First-principles data

We ran r2SCAN on r2SCAN+rVV10 geometries on an F atom (bonded to Si; accepting an H bond from O; one of 2 alike) of intact adsorbed SiF2 on hydroxylated α-Al<sub>2</sub>O<sub>3</sub>(0001) slab carrying 15.3 bridging OH groups per square nanometer of surface (θ = 0.73 nm⁻²) and found that its F Bader charge (ground state) is -0.87 e, its Bader charge on F in the core-hole state, including the charge of the hole is -0.05 e, its core-hole-induced increase in the adsorbate's Bader electron count (overestimates CT) is 0.14 and its range of initial-state F 1s core-level shifts among like atoms (max − min) is 0.10 eV.
When the 8-formula-unit BaTiO<sub>3</sub> perovskite supercell with 7 Ca substituted for Ba (one quasi-random cell, stress-free, space group Pm) is calculated with HSE06 on r2SCAN+rVV10 geometries (remark: not checked against measurements), the calculated E<sub>gap</sub> is 3.99 eV.
When SiH<sub>4</sub> on H-covered Ru(0001) (θ_H = 1 ML, fcc hollows) (adsorbed as the whole molecule, 0.99 per square nanometre) is calculated with RPA@PBEsol//r2SCAN+rVV10 (remark: not checked against measurements), the adsorption energy (negative if bound) is -0.16 eV.
We ran RPBE//rev-vdW-DF2 on CH<sub>3</sub>CHCH<sub>2</sub> adsorbed on the Ir(211) surface (remark: the same calculation in rev-vdW-DF2 missed its lab check) and found that its adsorption energy E<sub>ads</sub> (negative = bound) is -1.10 eV and its formation energy referenced to gas-phase CH<sub>4</sub> and H<sub>2</sub> is 1.94 eV.
When a surface Ti atom (bonded to 5 N, and to Si of the adsorbate; level with the adsorbate-free surface's top heavy atom) beside intact adsorbed SiH2I2 on pristine TiN (100) facet (θ = 0.86 nm⁻²) is calculated with r2SCAN+rVV10 (remark: partly dissociated, with a bond stretched by over 18%), the smallest bonded Ti–N distance is 2.12 Å, the longest Ti–N bond length is 2.14 Å and the Ti–Si(ads) bond length is 2.66 Å.
When Rh_5 on β-Si<sub>3</sub>N<sub>4</sub>(10-10) (4.5 NH<sub>2</sub> nm⁻² and 4.5 NH nm⁻²) (unreacted adsorbed state) is calculated with rev-vdW-DF2 (remark: the same calculation in r2SCAN+rVV10 missed its lab check; may include a change of the surface itself; an atom lies within the surface; the flat form isn't level), the energy of the heaped or upright form less the flat-lying form is -2.25 eV.
We ran a collision-limit estimate on ωB97M(2)//PBE0-D3(BJ) with Lindemann falloff on the gas-phase reaction Ir(acac)3 → Ir(acac)2 + acac (acac: acetylacetonate) (remark: not checked against measurements) and found that its log k upper limit (base 10, k in s⁻¹) at 300 °C and 100 Pa N<sub>2</sub> is -7.9.
When the point defect Au<sub>Ga</sub> in InGaZnO<sub>4</sub> [P2/m, monoclinic] (cation-ordered phase, lowest-total-energy configuration at each defect charge) is calculated with hybrid DFT (HSE06) (remark: the supercell may bias an open shell's anisotropy; not checked against measurements), the biaxial strain coefficient of the formation energy ((001) plane, tensile strain positive) in charge state -1, Fermi energy at the valence-band maximum is -204 meV/% and the strain derivative of the defect formation energy under uniaxial tension along [100], charge state -1, Fermi level at the VBM is -32 meV/%.
When the aqueous cleavage of the Si-N bond of Si(NHSiH3)3-NH2 (a cluster model of silicon nitride) by water (helped by H3PO4) (3 further explicit waters, etchant at 1 mol/L, an alternative to the lowest path found, associative path) is calculated with LC-ωPBE-D3(BJ)/SMD//B3LYP-D4 (remark: this method missed its lab check; ωB97M-V's Si-N barriers are far below those from measured etch rates), the ΔG‡ at 25 °C (maximum rise in G from the reactants or any prior minimum) is 66.7 kJ mol⁻¹.
When the reaction Hacac → acac* + H* (by O-H scission; Hacac = acetylacetone (enol)) on a-MoO<sub>3</sub> with 4.1 OH/nm² (Mo native oxide model) (1.46 nm² supercell) is calculated with rev-vdW-DF2//r2SCAN+rVV10 (remark: not checked against measurements; one patch of a glass that a learned potential made; the product is barely a minimum), the E(adsorbed products) − E(separated reactants) is -0.44 eV.
We ran RPBE//rev-vdW-DF2 on Br* + NH<sub>3</sub>* → HBr* + NH<sub>2</sub>* on Al-terminated Al<sub>3</sub>Ti(110) (remark: not checked against measurements) and found that its Δ<sub>r</sub>E for separately adsorbed species is 1.05 eV.
We ran RPA+rSE@PBEsol//r2SCAN+rVV10 on acetic acid adsorbed on α-cristobalite SiO2(101) with 4.9 F per nm² (coverage 0.61 per nm², intact) (remark: not checked against measurements) and found that its adsorption energy (negative if bound) is -0.50 eV.
When an O atom (neighbours Ga at 1.81 Å (which has 4 O), Ga at 1.85 Å (4 O), Zn at 1.95 Å (4 O)) in amorphous multicomponent oxide with In, Ga and Zn cations in a mole ratio of 2:1:2 (sample 1, generated by quenching, no defect introduced, smeared by 1 eV, energy axis anchored to the peak position measured for ZnO) is calculated with r2SCAN with half a core hole (remark: not checked against measurements; a learned potential made the glass), the σ<sub>peak</sub> (O K-edge absorption, 1st of 2 peaks) is 1.20 Mb and the O K-edge XAS peak cross-section (peak 2 of 2) is 0.64 Mb.
When Pt2Mo-type VNi<sub>2</sub> is calculated with RPBE + Boltzmann transport (remark: the same calculation in r2SCAN missed its lab check), the a-axis phonon-limited resistivity at 673 K is 26.7 μΩ cm, the phonon-limited electrical resistivity along b at 673 K is 35.6 μΩ cm, the electron-phonon resistivity at 673 K along [001] is 107 μΩ cm and the phonon-limited electrical resistivity at 673 K, averaged over directions is 40.1 μΩ cm.
When RuAl(1 1 1) surface [Pm-3m, cubic] (outer planes as cut: Al/Ru/Al/Ru at depths of 0.0/0.9/1.7/2.6 Å) is calculated with RPBE//rev-vdW-DF2 (remark: not checked against measurements), the specific surface energy (at mid-range chemical potentials) is 2.23 J m-2.
When the gas-phase dissociation GeH2(GeH3)⁺ → GeH2⁺ (as loosely held pieces) + GeH3 is calculated with ωB97M-V//ωB97X-D3(BJ) (remark: not checked against measurements), the dissociation energy at 0 K is 3.18 eV.